formula & symmetry & method & result \\
\hline
CoAuSb2 & P-3m1 & DFT-r2SCAN & per-atom electron population of the occupied Sb(5p) states 3.4; antimony 5p band centre (filled states only, Fermi level at zero) -3.90 eV \\
Zr$_{6}$FeRh$_{5}$ & Cmmm & DFT-r2SCAN & per-atom electron population of the occupied Zr(4d) states 2.9; zirconium 4d band centre (filled states only, Fermi level at zero) -2.86 eV; per-atom electron population of the occupied Fe(3d) states 6.8; iron 3d band centre (filled states only, Fermi level at zero) -1.95 eV; per-atom electron population of the occupied Rh(4d) states 8.3; rhodium 4d band centre (filled states only, Fermi level at zero) -3.28 eV \\
YFeGa & C2/m & DFT-r2SCAN & per-atom electron population of the occupied Ga(4p) states 2.5; gallium 4p band centre (filled states only, Fermi level at zero) -2.48 eV \\
Na$_{2}$Yb$_{2}$B$_{2}$TeO$_{10}$ & P2$_{1}$/c & DFT-r2SCAN & per-atom electron population of the occupied Yb(5d) states 1.2; occupied Yb 5d band center relative to the valence band maximum -3.20 eV; per-atom electron population of the occupied Yb(4f) states 13; occupied Yb 4f band center relative to the valence band maximum -1.20 eV; per-atom electron population of the occupied B(2p) states 1.0; occupied B 2p band center relative to the valence band maximum -4.46 eV \\
Y$_{3}$FeAg & P2$_{1}$/m & DFT-r2SCAN & per-atom electron population of the occupied Y(4d) states 2.1; yttrium 4d band centre (filled states only, Fermi level at zero) -1.41 eV; per-atom electron population of the occupied Fe(3d) states 6.8; iron 3d band centre (filled states only, Fermi level at zero) -2.37 eV; per-atom electron population of the occupied Ag(4d) states 9.7; silver 4d band centre (filled states only, Fermi level at zero) -5.32 eV \\
Sc6CrGa2 & P-62m & DFT-r2SCAN & per-atom electron population of the occupied Sc(3d) states 1.8; scandium 3d band centre (filled states only, Fermi level at zero) -1.31 eV; per-atom electron population of the occupied Cr(3d) states 5.0; chromium 3d band centre (filled states only, Fermi level at zero) -2.14 eV; per-atom electron population of the occupied Ga(4s) states 1.3; gallium 4s band centre (filled states only, Fermi level at zero) -6.28 eV \\
Pd$_{2}$AuSb & Fm$\bar{3}$m & DFT-r2SCAN & per-atom electron population of the occupied Sb(5p) states 3.3; antimony 5p band centre (filled states only, Fermi level at zero) -4.34 eV \\
RbTl$_{2}$BiF$_{6}$ & P2$_{1}$/c & DFT-r2SCAN & per-atom electron population of the occupied Rb(4p) states 6.0; occupied Rb 4p band center relative to the valence band maximum -8.49 eV; per-atom electron population of the occupied Tl(6s) states 1.9; occupied Tl 6s band center relative to the valence band maximum -2.50 eV; per-atom electron population of the occupied Tl(6p) states 0.4; occupied Tl 6p band center relative to the valence band maximum -2.93 eV \\
Ba$_{2}$MgScSe$_{5}$ & Cmc2$_{1}$ & r2SCAN+rVV10 & per-atom electron population of the occupied Ba(5p) states 6.0; barium 5p band centre (filled states only, Fermi level at zero) -11.89 eV; per-atom electron population of the occupied Sc(3d) states 1.6; per-atom electron population of the occupied Se(4p) states 5.1; selenium 4p band centre (filled states only, Fermi level at zero) -1.45 eV \\
AgBiSe$_{2}$ (silver bismuth diselenide) & R$\bar{3}$m & r2SCAN+rVV10 & per-atom electron population of the occupied Ag(4d) states 9.8; occupied Ag 4d band center relative to the valence band maximum -3.27 eV; per-atom electron population of the occupied Bi(6s) states 2.0; occupied Bi 6s band center relative to the valence band maximum -9.95 eV; per-atom electron population of the occupied Bi(6p) states 2.3; per-atom electron population of the occupied Se(4p) states 4.7 \\
Er3Au3Sb4 & I-43d & DFT-r2SCAN & per-atom electron population of the occupied Sb(5p) states 3.7; occupied Sb 5p band center relative to the valence band maximum -2.78 eV \\
Zn2GaAl8 & C2/m & DFT-r2SCAN & per-atom electron population of the occupied Al(3p) states 2.2; aluminum 3p band centre (filled states only, Fermi level at zero) -4.56 eV \\
Ag$_{2}$HgSiSe$_{4}$ & I$\bar{4}$2m & r2SCAN+rVV10 & per-atom electron population of the occupied Ag(4d) states 9.8; occupied Ag 4d band center relative to the valence band maximum -3.40 eV; per-atom electron population of the occupied Hg(5d) states 10; occupied Hg 5d band center relative to the valence band maximum -6.89 eV; per-atom electron population of the occupied Si(3p) states 2.2; per-atom electron population of the occupied Se(4p) states 4.7 \\
MgV$_{4}$GaC$_{2}$ & P$\bar{6}$m2 & DFT-r2SCAN & per-atom electron population of the occupied V(3d) states 3.9; vanadium 3d band centre (filled states only, Fermi level at zero) -2.40 eV; per-atom electron population of the occupied Ga(4s) states 1.2; gallium 4s band centre (filled states only, Fermi level at zero) -6.55 eV; per-atom electron population of the occupied Ga(4p) states 2.3; gallium 4p band centre (filled states only, Fermi level at zero) -3.44 eV \\
LaMoN$_{3}$ & Ama2 & DFT-r2SCAN & per-atom electron population of the occupied N(2p) states 3.9; occupied N 2p band center relative to the valence band maximum -2.30 eV \\
La$_{2}$GaSe & Cmcm & r2SCAN+rVV10 & per-atom electron population of the occupied La(5d) states 2.1; lanthanum 5d band centre (filled states only, Fermi level at zero) -2.20 eV; per-atom electron population of the occupied La(4f) states 0.1; lanthanum 4f band centre (filled states only, Fermi level at zero) -1.89 eV; per-atom electron population of the occupied Ga(4s) states 1.1; gallium 4s band centre (filled states only, Fermi level at zero) -5.66 eV \\